Simulation summary

Tl3TeO3F3 [No. 146], Cd replacing Tl (Cd_{Tl}) (next to 3 F and 3 O), site fraction 1/9
functional: TASK
total spin magnetic moment of the cell: 1 μ_B
maximum local spin moment: 0.251 μ_B

Al7P5As2 [No. 160], Ge replacing As (Ge_{As}) (site 1 of 2), site fraction 1/8
functional: r2SCAN+D3(BJ)
remark: doubtful: the moment doesn't fit the electron count, so bands are partly filled on this k-mesh
total spin magnetic moment of the cell: 0.556 μ_B
maximum local spin moment: 0.128 μ_B

Ga2Al5As7 [No. 8], neutral As self-interstitial (As_{i}), simulation box of 42 atoms
functional: r2SCAN+D3(BJ)
total spin magnetic moment of the cell: 1 μ_B
maximum local spin moment: 0.325 μ_B

manganese(II) tungstate (MnWO4) [No. 63], neutral vacancy on the W sublattice (V_{W}), simulation box of 36 atoms
functional: r2SCAN+rVV10
remark: not the ground state
total spin magnetic moment of the cell: 26 μ_B
maximum local spin moment: 4.252 μ_B

normal spinel magnesium aluminum oxide, Mo replacing Al (Mo_{Al}), site fraction 1/16
functional: PBEsol
total spin magnetic moment of the cell: 3 μ_B

BaH2TeO2F4 [No. 31], Sb replacing Te (Sb_{Te}), site fraction 1/4
functional: r2SCAN+D3(BJ)
total spin magnetic moment of the cell: 1 μ_B
maximum local spin moment: 0.191 μ_B

Cs3MnH5 [No. 140], neutral Li at an interstitial site (Li_{i}), simulation box of 36 atoms
functional: PBEsol
total spin magnetic moment of the cell: 19 μ_B
maximum local spin moment: 3.365 μ_B

dimagnesium silicate (Mg2SiO4) [No. 164], Pt replacing Mg (Pt_{Mg}) (site 2 of 2), site fraction 1/12
functional: LDA
total spin magnetic moment of the cell: 1.999 μ_B
maximum local spin moment: 1.260 μ_B

Ga5Al2As6Sb [No. 160], neutral vacancy on the Ga sublattice (V_{Ga}) (site 4 of 5), simulation box of 42 atoms
functional: r2SCAN
remark: doubtful
total spin magnetic moment of the cell: 1 μ_B

GaAl6P4As3 [No. 44], Si replacing P (Si_{P}) (site 2 of 2), site fraction 1/8
functional: PBE0-1/3
remark: doubtful
total spin magnetic moment of the cell: 0.500 μ_B
maximum local spin moment: 0.113 μ_B

MgZn3S2Te2 [P3m1], neutral Mg vacancy (next to 1 S and 3 Te), 48-atom cell
functional: PBEsol
remark: doubtful
total spin magnetic moment of the cell: 0.222 μ_B
maximum local spin moment: 0.040 μ_B

FrLiZnPo2 [No. 119], Bi replacing Po (Bi_{Po}), site fraction 1/10
functional: r2SCAN
total spin magnetic moment of the cell: 1 μ_B
maximum local spin moment: 0.312 μ_B